compound, symmetry, system, functional, remark, result
trigonal Cd₃S₂Se, "P3m1, no. 156", at 3 GPa, GW (G0W0 from PBEsol), -, calculated minimum direct band gap 1.416 eV
InGaSe2, P-6m2, -, MACE-MPA-0+D3(BJ) (machine-learned potential), without LO-TO splitting, ω_max(Γ) 279 cm-1
trigonal In₄S₂SeTe, "P3m1, no. 156", +1% biaxial strain in the (0001) plane, HSE06@PBE, -, calculated VBM–CBM gap 0.67 eV
orthorhombic strontium hydride, -, -, RPBE, -, calculated VBM–CBM gap 3.30 eV
tetragonal B₂FeHf₂Ir₅, "P4/mbm, no. 127", -, GGA-PBE, -, magnetization M 0.36 μB per atom
orthorhombic iron diboride, "Pnma, no. 62", "+2% biaxial strain in the (010) plane, other dimensions held", HSE, -, calculated VBM–CBM gap 1.14 eV
orthorhombic AgLuSe₂, "P2₁2₁2₁, no. 19", -, GGA-PBEsol, -, direction-averaged hole mass mh (harmonic mean) 0.496 m_e
orthorhombic ordered Hf₀.₅Zr₀.₅O₂, "Pmmn, no. 59", -, GGA-PBE, doubtful, direction-averaged hole mass mh (harmonic mean) 1.278 m_e